compound	space group	functional	ΔEf [eV atom⁻¹]
Sb2GaP3	R3	PET-OMat-S (machine-learned potential)	0.1